Calculations on a surface Mo atom (bonded to 10 Mo, and to Cl of the adsorbate; level with the adsorbate-free surface's top heavy atom; one of 4 alike) beside reacted BCl3 (split into BCl (on Mo) and 2 × Cl (on Mo)) on clean (110) surface of molybdenum (θ = 0.89 nm⁻²) with r2SCAN on r2SCAN+rVV10 geometries (remark: other products may be lower) yield a Q_Bader of Mo (ground state) of 0.13 e, a Bader charge of Mo with the core hole (hole charge included) of -0.30 e and a range of initial-state Mo 3d5/2 core-level shifts among like atoms (max − min) of 0.09 eV.